With HSE06, we obtain for a defect pair of substitutional B and substitutional N in diamond cubic silicon (#227) (ground-state configuration in each charge state) (remark: a charge isn't stable at this strain) an ε(0/-1) − E_VBM at +2% (001) biaxial strain, lowest-energy orientation of 0.817 eV.